At the DFT-r2SCAN level, Cl at the coincidence interface of Cu(111) with Mo(110) (most stable site, one solute atom per 1.11 nm², matched at 10:8 surface cells, rotated by 5.3°, Mo strained by 0.3% and -1.7%) (remark: an idealized interface, with no sites tried inside the Mo) shows a smallest Cl-Cu spacing around the Cl solute of 2.44 Å, a smallest Cl-Mo spacing around the Cl solute of 2.45 Å, a Bader charge on the Cl solute atom of -0.68 e and a volume of the Voronoi polyhedron around the Cl solute of 13.4 Å³.
At the HSE06 on r²SCAN geometries level, an O atom (neighbours Zn at 1.94 Å (which has 3 O), Zn at 2.03 Å (4 O), In at 2.19 Å (6 O), In at 2.28 Å (6 O); 2.77 Å from the defect) at an O vacancy holding one H (charge -1; as H on metal; the missing O was bonded to 4 Zn; nearest metals Zn at 1.8 Å, Zn at 1.8 Å, Zn at 2.0 Å, Zn at 2.1 Å and Zn at 2.9 Å) in a-InZnO (In:Zn = 1:2) (remark: such values missed their lab check; a learned potential made the glass; it may ionize in a larger cell; metals trap two of the electrons, and in HSE06 such forms are almost never as stable as charge +1) shows a ¹⁷O quadrupole coupling C_Q (eQV_zz/h) of 2.51 MHz and an EFG asymmetry parameter η of 0.56.
At the LAK on r²SCAN geometries level, an O atom (bonded to 2 In and 1 Zn; 3.44 Å from the defect) at an O vacancy (charge +2; the missing O was bonded to 2 In and 1 Ga; nearest metals Ga at 1.8 Å, In at 2.0 Å, In at 2.5 Å, In at 3.4 Å and Zn at 3.5 Å) in amorphous InGaZnO_x (In/Ga/Zn molar ratio 3/1/1) (remark: such values missed their lab check; a learned potential made the glass; includes a lasting rearrangement of the glass; the sign means little, as η is near 1) shows a ¹⁷O quadrupole coupling C_Q (eQV_zz/h) of -4.35 MHz.
At the optB86b-vdW on r²SCAN geometries level, nitrogen-site platinum in Ta2N in P-31m, #162 (most stable of the symmetry-inequivalent sites, chemical-potential limits from the pure elements or the onset of spontaneous vacancies, other compounds neglected) (remark: not checked against measurements) shows a solution energy of Pt under Ta-rich conditions, relative to bulk Pt of 4.37 eV and a solution energy of Pt under N-rich conditions, relative to bulk Pt of 7.46 eV.
At the HSE06 on r²SCAN+rVV10 geometries level, a bilayer of GaSe-type Ga2SeTe (Se-Ga-Ga-Te from the bottom) on SnSe2 in AbC AccA stacking (stacking listed bottom to top, anions in uppercase, layers strained to a common in-plane lattice constant) (remark: not checked against measurements) shows a zone-center VBM energy with the top-side vacuum level set to zero of -5.369 eV, a layer 1 contribution to the VBM (layers counted from the bottom) of 0.00 %, a layer 2 contribution to the VBM (layers counted from the bottom) of 100 %, an energy of the conduction band bottom at M with the top-side vacuum level set to zero of -4.747 eV, a contribution of layer 1 from the bottom to the conduction band minimum of 97 % and a contribution of layer 2 from the bottom to the conduction band minimum of 3 %.
At the optB88-vdW//rev-vdW-DF2 level, the reaction AlH(iPr-amd)* → Al(iPr-amd)* + H* on Al-terminated Ni2Al3(10-11) (iPr-amd: N,N'-diisopropylacetamidinate) (remark: the same calculation in rev-vdW-DF2 missed its lab check) shows a forward activation barrier from the adsorbed reactant of 0.86 eV.
According to DFT-HSE06, a pair made of hafnium-site gallium and a vacant oxygen site in HfZrO4 in Pc, #7 (polar orthorhombic phase, Hf and Zr in alternate (001) planes, charge 0, spin 1/2, on the O site with 2 Hf and 1 Zr at a mean 2.11 Å, about C1 symmetry, nucleus: O with 1 Ga at 2.06 Å, 2 Zr at 2.14 to 2.28 Å and 1 Hf at 2.21 Å, 2.06 Å from the atom with the most spin) (remark: this charge is never the stable one) has an isotropic ¹⁷O hyperfine constant A_iso of -44.9 MHz, an anisotropic part b of the ¹⁷O hyperfine interaction (A∥ = a_iso + 2b) of -6.22 MHz, a ¹⁷O nuclear quadrupole coupling e²Qq/h of -1.72 MHz, an EFG asymmetry parameter η of 0.72, a ∫(ρ↑ − ρ↓) dV over the atom's Voronoi cell of 0.046 electrons and an atomic s spin population ρ_s (PAW sphere) of 0.005 electrons.
According to G0W0@ωB97X-D3(BJ)//ωB97X-D3(BJ), gaseous ScH2(NH2) (name: amidodihydridoscandium) (remark: not checked against measurements) has an ionisation energy of occupied level 1, counted from the highest, degenerate levels grouped of 9.6 eV, an ionisation energy of occupied level 2, counted from the highest, degenerate levels grouped of 10.1 eV, an ionisation energy of occupied level 3, counted from the highest, degenerate levels grouped of 10.4 eV, an ionisation energy of occupied level 4, counted from the highest, degenerate levels grouped of 13.1 eV, an ionisation energy of occupied level 5, counted from the highest, degenerate levels grouped of 16.3 eV and an ionisation energy of occupied level 6, counted from the highest, degenerate levels grouped of 25.9 eV.
At the transition-state theory with Eckart tunneling on PW6B95-D3(BJ)//ωB97X-D3(BJ) level, the protonolysis reaction WO2(CH3O)Cl(g) + CH3OH(g) → WO2(CH3O)2(g) + HCl(g) (remark: the same calculation in ωB97M-V missed its lab check on rates) shows a log10 of the high-pressure-limit rate constant (cm³ molecule⁻¹ s⁻¹) at 100 °C of -18.5, a log10 of the high-pressure-limit rate constant (cm³ molecule⁻¹ s⁻¹) at 200 °C of -17.8, a log10 of the high-pressure-limit rate constant (cm³ molecule⁻¹ s⁻¹) at 300 °C of -17.2 and a log10 of the high-pressure-limit rate constant (cm³ molecule⁻¹ s⁻¹) at 400 °C of -16.8.
According to LC-ωPBE-D3(BJ)/SMD//B3LYP-D4 with no outer waters, the aqueous conversion of [Cd(C2HO4)(H2O)5]⁺ (octahedral, singlet, ligand bound by 1 carboxyl O, protonated at carboxyl O) to [Cd(C2HO4)(H2O)6]⁺ (pentagonal bipyramidal, singlet, ligand bound by 1 carboxyl O, protonated at carboxyl O) (balanced by liquid water; ligand, in any protonation state: oxalate) (remark: not checked against measurements) has a change in standard Gibbs free energy at 25 °C of 14.8 kJ/mol.
According to DFT-r2SCAN, F on N's site next to Sc on Ga's site in wurtzite GaN in P63mc (in its lowest form at each charge) (remark: not checked against measurements) has a minimum principal component of the elastic dipole tensor for q = 0 (positive = expansive) of 8.2 eV, a second-largest principal component of the elastic dipole tensor for charge state 0 (positive if the defect expands the lattice) of 10.7 eV and a largest principal value of the elastic dipole tensor in charge state 0 (positive for lattice expansion) of 16.1 eV.
At the LAK on r²SCAN geometries level, an O atom (bonded to 3 In and 1 Zn; 2.90 Å from the defect) at interstitial H (charge -1; as a hydroxyl; nearest metals Zn at 2.4 Å, Ga at 2.4 Å, In at 2.6 Å, In at 2.8 Å and Zn at 3.0 Å) in amorphous InGaZnO_x (In/Ga/Zn molar ratio 2/1/3) (remark: such values missed their lab check; a learned potential made the glass; metals trap two of the electrons, and in HSE06 such forms are almost never as stable as charge +1) shows a ¹⁷O quadrupole coupling C_Q (eQV_zz/h) of 2.55 MHz.
At the PBEsol on r²SCAN geometries level, Mg dissolved in MoC in P-6m2, #187 (chemical potentials bounded by the elemental phases or spontaneous vacancy formation, competing compounds not considered) (remark: not checked against measurements) shows a Q_int (equilibrium, Mo-rich, from the most stable site) of 5.69 eV and a Q_int (equilibrium, C-rich, from the most stable site) of 6.14 eV.
At the RPBE//r²SCAN+rVV10 level, the reaction O-SiCl3* + H2O + pyridine → O-SiCl2(OH)* + pyridine·HCl (co-reactant's ligand exchange; following O-H* + SiCl4 → O-SiCl3* + HCl; the grafted Si is bonded to one O of the surface) on α-cristobalite SiO2(101) with 4.9 single silanols per nm² (1.63 nm² cell) (remark: not checked against measurements) shows a coadsorption energy of both molecules in the pre-reaction state, negative when bound of -0.66 eV, a net energy change from isolated reactants to isolated products of -0.60 eV, an energy of the separated products relative to the separated reactants for the best site identified of -0.70 eV, a net energy change for adsorption plus surface reaction, starting from separated reactants and excluding product desorption of -0.86 eV and an energy of desorption of the volatile reaction product of 0.26 eV.
According to LAK ΔSCF on r²SCAN geometries, a Ga atom (with a share of the trapped electrons; neighbours O at 1.81, 1.86 and 1.88 Å; nearest metal Zn at 2.60 Å; 1.24 Å from the defect) at an O vacancy (charge 0; the missing O was bonded to 2 Ga and 1 Zn; nearest metals Ga at 1.2 Å, Ga at 1.6 Å, Zn at 2.1 Å, Zn at 2.8 Å and Ga at 3.2 Å) in a-GaZnO (Ga:Zn = 1:1) (remark: not checked against measurements; a learned potential made the glass) has a Ga 2p chemical shift in binding energy, referenced to the average of all Ga sites in the defect-free film of -0.37 eV.
At the G0W0 from r²SCAN + r²SCAN relaxation energies level, lithium-site cerium in ferroelectric LiTaO3 in R3c, #161 (remark: a charge may not be stable; less sure for a partly filled d or f shell; the host's gap is unsure; a doubtful quasiparticle; not converged with the cell's size; not checked against measurements) shows a trap level E_t − E_v (2+/+) of 5.26 eV.
According to RPBE on r²SCAN geometries, vacancy-mediated nickel diffusion in ScAl in Pm-3m, #221 (on the Al sublattice, in a pair with one Al vacancy) (remark: the same calculation in r2SCAN missed its lab check; the whole cell distorts, so it may depend on the cell's size) has an activation energy of diffusion at a fixed vacancy concentration of 1.96 eV.
At the LAK on r²SCAN geometries level, a Zn atom (bonded to 4 O; 3.38 Å from the defect) at an O vacancy (charge 0; the missing O was bonded to 3 Ga and 1 Zn; nearest metals Ga at 1.6 Å, Ga at 1.7 Å, Ga at 2.1 Å, Zn at 2.4 Å and Ga at 3.1 Å) in a-GaZnO (Ga:Zn = 1:2) (remark: such values missed their lab check; a learned potential made the glass; the sign means little, as η is near 1) shows a ⁶⁷Zn quadrupolar coupling constant C_Q of 19.4 MHz.
At the rev-vdW-DF2 level, an ordered monolayer of the carboxylic acid C12H22O2 (R-COOH → RCOO* + ½ H2, R = undec-10-enyl) on clean Au(111) single-crystal surface (grafting density 4.58 molecules/nm², 1 per simulation cell) (remark: this kind of calculation missed its lab check; such tilts were far too large; without the herringbone reconstruction) shows a θ_tilt of the chains (vs surface normal) of 37 degrees.
According to DFT-HSE06, a pair made of aluminum-site titanium and an interstitial hydrogen atom in 2H-AlN (charge +1, spin 1/2, about Cs symmetry, nucleus: Al with 4 N at 1.86 to 1.98 Å and 1 H at 2.08 Å, 3.07 Å from the atom with the most spin) (remark: this charge is never the stable one; the isotropic part lacks core polarization) has a ²⁷Al isotropic hyperfine coupling constant of 7.71 MHz and a b(²⁷Al) = (A_∥ − A_iso)/2 of 0.49 MHz.
According to optB88-vdW//rev-vdW-DF2, the reaction Ir(CH2CH)(C2H4)(acac)* → Ir(CH2CH)(C2H4)* + acac* on Ir(100) (acac: acetylacetonate) (remark: the same calculation in rev-vdW-DF2 missed its lab check; the saddle has no imaginary mode on a rigid slab; the barrier may be too low, as DFT didn't follow the whole path) has a forward activation barrier from the adsorbed reactant of 0.67 eV.
At the DFT-r2SCAN level, Hf on Al's site next to N on O's site in rhombohedral LaAlO3 in R-3c (charge +2, C1 symmetry, local vibrational mode: the only one found about its light atoms) (remark: its lab check passed, but had no case like this) shows a harm. freq. of 906 cm-1 and a localised-mode wavenumber in the harmonic approximation for ¹⁵N rather than ¹⁴N on the defect's N site of 891 cm-1.
At the r²SCAN+rVV10 level, the reaction H(g) + F* → HF(g) (abstraction by a radical) at a surface C atom on otherwise H-covered diamond(111) (a neighbouring C bears H, 0.88 nm² cell) (remark: not checked against measurements) shows a ΔE_ads before reaction (negative if bound) of -0.04 eV, an E(separated products) − E(separated reactants) of -0.88 eV, an E_rxn with the gaseous product still adsorbed, relative to the separated reactants of -0.93 eV and a desorption energy of the volatile product of 0.05 eV.
According to r²SCAN+rVV10, wurtzite AlN alloyed with Hf at 2.08% of the metal sites and C at 2.08% of the non-metal sites (cell relaxed to zero stress, single Al47HfCN47 SQS, all units switched together via the layered hexagonal phase) (remark: this method missed its lab check; real films switch at far lower fields) has an intrinsic coercive field from max. dE/dP along the path, forward switching of 30.1 MV/cm and an intrinsic coercive field for backward switching, from the steepest slope of the energy path of 29.3 MV/cm.